Computed values

Calculations on Pt-site Sn (Sn_{Pt}) in CuAu-I-type PtMn (1 in 16) with PBEsol (remark: doubtful: the run may have ended in a false, metastable or unconverged electronic or spin state) yield a lattice parameter a of 2.735 angstrom, a c-axis lattice parameter of 3.755 angstrom, a mean distance between the dopant and its 12 nearest neighbours of 2.760 angstrom and a change in cell volume per atom of 1.102 %.

With r2SCAN, we obtain for LaPt2Zn2 (space group P4/mmm) a lattice parameter a of 4.158 angstrom and a c-axis lattice parameter of 5.667 angstrom.

Calculations on In7GaPAs7 (space group P1) with r2SCAN yield a lattice parameter a of 4.252 angstrom, a b-axis length of 7.375 angstrom and a c-axis lattice parameter of 14.61 angstrom.

With HSE06, we obtain for BeCd2ZnS4 (space group R3m) a lattice parameter a of 3.879 angstrom, a c-axis lattice parameter of 38.94 angstrom, a crystal density of 4.196 g/cm^3, a ⟨dNN⟩ of 2.328 angstrom and a shortest interatomic distance d_min of 2.059 angstrom.

Calculations on Sc2TiB6 (space group P-31m) with r2SCAN yield a lattice parameter a of 5.375 angstrom and a c-axis lattice parameter of 3.420 angstrom.

Calculations on Au-site In (In_{Au}) in Sr3Pt7Au2 (space group C2/m) (1 in 6) with r2SCAN yield a lattice parameter a of 9.593 angstrom, a b-axis length of 5.538 angstrom, a c-axis lattice parameter of 9.532 angstrom, a mean distance between the dopant and its 6 nearest neighbours of 2.778 angstrom and a change in cell volume per atom of 0.617 %.

With r2SCAN, we obtain for Ag-site Hf (Hf_{Ag}) in chalcopyrite silver indium sulfide (1 in 8) a lattice parameter a of 5.991 angstrom, a c-axis lattice parameter of 11.28 angstrom, a mean distance between the dopant and its 4 nearest neighbours of 2.395 angstrom and a change in cell volume per atom of 2.789 %.

With r2SCAN, we obtain for Ba2Ag2AsSb (space group P-6m2) a lattice parameter a of 4.755 angstrom and a c-axis lattice parameter of 9.154 angstrom.

With r2SCAN, we obtain for Mg-site Cu (Cu_{Mg}) in MgTiZn (space group P4/nmm) (1 in 8) a lattice parameter a of 3.144 angstrom, a c-axis lattice parameter of 10.25 angstrom, a mean distance between the dopant and its 13 nearest neighbours of 2.954 angstrom and a change in cell volume per atom of -3.468 %.

With r2SCAN, we obtain for NaAgC2 (space group P4/mmm) a lattice parameter a of 3.712 angstrom and a c-axis lattice parameter of 5.306 angstrom.

With r2SCAN, we obtain for Sb-site Bi (Bi_{Sb}) in Ba3MnSb2O9 (space group P-3m1) (1 in 4) a lattice parameter a of 5.837 angstrom, a c-axis lattice parameter of 7.220 angstrom, a mean distance between the dopant and its 6 nearest neighbours of 2.269 angstrom and a change in cell volume per atom of 1.959 %.

With r2SCAN, we obtain for Ga3As2Sb (space group P31m) a lattice parameter a of 7.109 angstrom and a c-axis lattice parameter of 6.767 angstrom.

With r2SCAN, we obtain for Ag-site In (In_{Ag}) (site 1 of 4) in Ag4Cu3Al (space group R3m) (1 in 16) a lattice parameter a of 2.811 angstrom, a c-axis lattice parameter of 52.98 angstrom, a mean distance between the dopant and its 12 nearest neighbours of 2.845 angstrom and a change in cell volume per atom of 0.899 %.

Calculations on In8BiAs9 (space group R3m) (far pair) with r2SCAN yield a lattice parameter a of 13.10 angstrom, a c-axis lattice parameter of 21.38 angstrom and a shortest Bi···Bi pair distance d_min of 7.016 angstrom.

Calculations on As-site P (P_{As}) (next to 2 B) in InGaBAs3 (space group Imm2) (1 in 15) with r2SCAN yield a lattice parameter a of 3.839 angstrom, a b-axis length of 3.831 angstrom, a c-axis lattice parameter of 17.15 angstrom, a mean distance between the dopant and its 2 nearest neighbours of 2.100 angstrom and a change in cell volume per atom of -0.821 %.

With r2SCAN, we obtain for Ni-site Pd (Pd_{Ni}) (9-fold site) in a sheet of TaNi2Te3 (1 in 12) a lattice parameter a of 3.710 angstrom, a b-axis length of 10.77 angstrom, an out-of-plane distance between the outermost atoms of 3.961 angstrom, a mean distance between the dopant and its 9 nearest neighbours of 2.697 angstrom and a per-atom area change ΔA/A0 of 0.730 %.